We ran r2SCAN+D4 on Kr (#229) and found that its total energy with respect to the face-centered cubic phase is 5.87 meV/atom.